{"formula": "Σ3 (111)[1-10] symmetric tilt CSL boundary in CsCl-type RuAl with Al substituted by Mg", "case": "substituting on the most compressed Al site, one solute atom per 0.62 nm²", "xc": "r²SCAN", "remark": "not checked against measurements", "energy of the segregated solute minus that of the solute on a substitutional site in bulk RuAl [eV]": -0.42}